At the DFT-PBEsol level, Cu3Si2 (C2/m) shows a ρ_calc of 6.658 g/cm3, an average nearest-neighbor distance of 2.385 Å, a cell length a of 7.814 Å, a lattice parameter b of 3.427 Å, a lattice parameter c of 5.628 Å and a conventional unit cell angle β of 125.2 deg.

According to DFT-r2SCAN, SrNi (P63/mmc) has a ρ_calc of 4.877 g/cm3, an average nearest-neighbor distance of 2.711 Å, a cell length a of 4.976 Å, a lattice parameter c of 4.647 Å and an average of the 6 shortest interatomic distances from the Sr site of 3.099 Å.

At the DFT-HSE06 level, In2OTe2 (I41md) shows a ρ_calc of 4.177 g/cm3, an average nearest-neighbor distance of 2.331 Å, a cell length a of 7.608 Å, a lattice parameter c of 13.76 Å and an average distance from O to its 2 nearest neighbors of 1.994 Å.

According to DFT-r2SCAN, BaSrZr2O6 (R3) has a ρ_calc of 5.350 g/cm3, an average nearest-neighbor distance of 2.160 Å, a cell length a of 5.728 Å, a lattice parameter c of 16.50 Å, an average distance from Sr to its 6 nearest neighbors of 2.532 Å and an average distance from Ba to its 6 nearest neighbors of 2.718 Å.

According to DFT-r2SCAN, CsYSeTe (R3m) has a ρ_calc of 4.936 g/cm3, an average nearest-neighbor distance of 3.147 Å, a cell length a of 4.385 Å, a lattice parameter c of 25.97 Å and an average of the 6 shortest interatomic distances from the Y site of 3.011 Å.

According to DFT-r2SCAN, half-Heusler ScPdSb (F-43m) (+1% biaxial strain in the (001) plane) has a ρ_calc of 7.022 g/cm3, an average nearest-neighbor distance of 2.758 Å, a minimum distance from Sc to its nearest neighbors of 2.758 Å, a maximum distance from Sc to its first-shell neighbors of 2.758 Å and an out-of-plane strain ε⊥ for the (001) orientation of -0.995 %.

According to DFT-r2SCAN, Ni3AgN (Pm-3m) (+1.5% biaxial strain in the (001) plane) has a ρ_calc of 8.926 g/cm3, an average nearest-neighbor distance of 2.055 Å, a minimum distance from Ag to its nearest neighbors of 2.684 Å, a maximum distance from Ag to its first-shell neighbors of 2.721 Å and an out-of-plane strain ε⊥ for the (001) orientation of -1.306 %.

According to DFT-HSE06, CsPbI3 (R-3c) has a ρ_calc of 4.777 g/cm3, an average nearest-neighbor distance of 3.348 Å, a cell length a of 9.009 Å, a lattice parameter c of 21.39 Å and an average of the 2 shortest interatomic distances from the I site of 3.209 Å.

According to HSE06+D3, Mo3WS12 (P4) has a ρ_calc of 3.718 g/cm3, an average nearest-neighbor distance of 2.114 Å, a cell length a of 5.729 Å, a lattice parameter c of 11.66 Å, an average distance from W to its 5 nearest neighbors of 2.280 Å and an average distance from Mo to its 5 nearest neighbors of 2.285 Å.

At the DFT-r2SCAN level, Ba2Ta2Se2OF2 (I4/mmm) shows a ρ_calc of 8.019 g/cm3, an average nearest-neighbor distance of 2.487 Å, a cell length a of 4.272 Å, a lattice parameter c of 19.26 Å and an average of the 2 shortest interatomic distances from the Ta site of 2.136 Å.

At the DFT-r2SCAN level, TiCu2Ga (P4/mmm) shows a ρ_calc of 7.444 g/cm3, an average nearest-neighbor distance of 2.671 Å, a cell length a of 3.828 Å, a lattice parameter c of 3.725 Å and an average of the 12 shortest interatomic distances from the Ga site of 2.683 Å.

At the DFT-PBEsol level, AcLuO3 (Cm) (remark: doubtful: the cell's symmetry or starting geometry may have kept it from a lower structure) shows a ρ_calc of 9.801 g/cm3, an average nearest-neighbor distance of 2.285 Å, an average distance from Ac to its 7 nearest neighbors of 2.540 Å and an average distance from Lu to its 7 nearest neighbors of 2.425 Å.

At the DFT-r2SCAN level, MgSrF2 (R-3m) shows a ρ_calc of 3.278 g/cm3, an average nearest-neighbor distance of 2.312 Å, a cell length a of 3.677 Å, a lattice parameter c of 19.46 Å and an average of the 6 shortest interatomic distances from the Mg site of 2.256 Å.

At the DFT-r2SCAN level, Pd2In3 (P-3m1) (-1% uniaxial strain along [11-20]) shows a ρ_calc of 9.298 g/cm3, an average nearest-neighbor distance of 2.750 Å, a minimum distance from In to its nearest neighbors of 2.744 Å, a maximum distance from In to its first-shell neighbors of 3.311 Å and a ⟨ε⊥⟩ of 0.339 %.

According to DFT-r2SCAN, Ti3Cu2NiGaAl2 (Amm2) has a ρ_calc of 5.900 g/cm3, an average nearest-neighbor distance of 2.514 Å, a cell length a of 3.116 Å, a lattice parameter b of 11.87 Å, a lattice parameter c of 6.895 Å and an average of the 11 shortest interatomic distances from the Cu site of 2.700 Å.

According to DFT-PBEsol, CsNaLi2Sn2S4 (Cm) has a ρ_calc of 3.349 g/cm3, an average nearest-neighbor distance of 2.588 Å, a cell length a of 19.33 Å, a lattice parameter b of 3.923 Å, a lattice parameter c of 7.419 Å and a conventional unit cell angle β of 109.3 deg.

At the DFT-r2SCAN level, TaW3Mo3Al (R3) shows a ρ_calc of 13.63 g/cm3, an average nearest-neighbor distance of 2.574 Å, a cell length a of 7.122 Å, a lattice parameter c of 8.717 Å and an average of the 14 shortest interatomic distances from the W site of 2.925 Å.

At the DFT-r2SCAN level, CdZn3S3Se (R3m) shows a ρ_calc of 4.620 g/cm3, an average nearest-neighbor distance of 2.374 Å, a cell length a of 3.935 Å, a lattice parameter c of 38.90 Å and an average of the 4 shortest interatomic distances from the Zn site of 2.391 Å.

At the DFT-r2SCAN level, RbCsAg3AuP2 (Cm) shows a ρ_calc of 5.152 g/cm3, an average nearest-neighbor distance of 2.702 Å, a cell length a of 15.84 Å, a lattice parameter b of 5.826 Å, a lattice parameter c of 5.953 Å and a conventional unit cell angle β of 110.0 deg.

At the DFT-r2SCAN level, NaScO2 (P63/mmc) shows a ρ_calc of 3.534 g/cm3, an average nearest-neighbor distance of 2.206 Å, a cell length a of 3.149 Å, a lattice parameter c of 10.94 Å and an average of the 6 shortest interatomic distances from the Sc site of 2.128 Å.

At the DFT-r2SCAN level, Mg3Co2Cu (Cmmm) shows a ρ_calc of 5.082 g/cm3, an average nearest-neighbor distance of 2.594 Å, a cell length a of 4.222 Å, a lattice parameter b of 12.65 Å, a lattice parameter c of 3.112 Å and an average of the 14 shortest interatomic distances from the Co site of 2.793 Å.

At the DFT-r2SCAN level, Sn5C (P3m1) shows a ρ_calc of 5.831 g/cm3, an average nearest-neighbor distance of 2.530 Å, a cell length a of 4.289 Å, a lattice parameter c of 10.82 Å and a d_avg (Sn site to first-shell neighbours) of 2.701 Å.

At the DFT-HSE06 level, Mg2MoO5 (Cmcm) shows a ρ_calc of 3.949 g/cm3, an average nearest-neighbor distance of 1.915 Å, a cell length a of 3.800 Å, a lattice parameter b of 10.02 Å, a lattice parameter c of 9.915 Å and an average distance from Mo to its 6 nearest neighbors of 1.906 Å.

According to DFT-r2SCAN, TaCo2B4 (Immm) has a ρ_calc of 9.722 g/cm3, an average nearest-neighbor distance of 1.929 Å, a cell length a of 3.027 Å, a lattice parameter b of 3.119 Å, a lattice parameter c of 12.37 Å and an average of the 12 shortest interatomic distances from the Ta site of 2.392 Å.

At the DFT-PBEsol level, ZrSe (P63/mmc) shows a ρ_calc of 7.334 g/cm3, an average nearest-neighbor distance of 2.724 Å, a cell length a of 3.474 Å, a lattice parameter c of 7.375 Å and a min. NN distance for Zr of 2.724 Å.

According to r2SCAN+D3(BJ), Nb3SeS5 (R3) has a ρ_calc of 4.841 g/cm3, an average nearest-neighbor distance of 2.480 Å, a cell length a of 5.869 Å, a lattice parameter c of 17.87 Å and an average of the 6 shortest interatomic distances from the Nb site of 2.494 Å.

At the r2SCAN+rVV10 level, GeIn4STe6 (P-3m1) shows a ρ_calc of 6.257 g/cm3, an average nearest-neighbor distance of 2.879 Å, a cell length a of 4.181 Å, a lattice parameter c of 23.31 Å and an average of the 6 shortest interatomic distances from the In site of 2.948 Å.

According to DFT-r2SCAN, Rh2CdGa3 (Fmmm) has a ρ_calc of 8.171 g/cm3, an average nearest-neighbor distance of 2.572 Å, a cell length a of 5.679 Å, a lattice parameter b of 8.342 Å, a lattice parameter c of 9.049 Å and an average of the 10 shortest interatomic distances from the Ga site of 2.828 Å.

According to DFT-r2SCAN, Sr2In2O2Te3 (C2/m) has a ρ_calc of 5.792 g/cm3, an average nearest-neighbor distance of 2.466 Å, a cell length a of 14.11 Å, a lattice parameter b of 4.236 Å, a lattice parameter c of 9.113 Å and a conventional unit cell angle β of 120.4 deg.

At the DFT-r2SCAN level, Ge2N2S (I4/mmm) shows a ρ_calc of 4.365 g/cm3, an average nearest-neighbor distance of 2.014 Å, a cell length a of 3.677 Å, a lattice parameter c of 11.56 Å and an average of the 5 shortest interatomic distances from the Ge site of 2.014 Å.

According to DFT-HSE06, InGa3Al2P6 (Cm) has a ρ_calc of 3.668 g/cm3, an average nearest-neighbor distance of 2.376 Å, a cell length a of 20.37 Å, a lattice parameter b of 3.915 Å, a lattice parameter c of 6.785 Å and a conventional unit cell angle β of 109.4 deg.

According to DFT-r2SCAN, Ti5Si (Cmmm) has a ρ_calc of 4.591 g/cm3, an average nearest-neighbor distance of 2.734 Å, a cell length a of 3.907 Å, a lattice parameter b of 12.96 Å, a lattice parameter c of 3.820 Å and an average of the 12 shortest interatomic distances from the Si site of 2.815 Å.